r²SCAN run on VB3 [R-3m, #166], -1.6% uniaxial strain along [1-100] finished: lattice constant c = 25.04 Å, ρ = 4.507 g/cm3, mean NN distance = 1.815 Å, minimum first-shell distance around B = 1.674 Å, longest center-to-vertex distance in the B coordination polyhedron = 2.151 Å, mean strain normal to the load axis = 0.230 %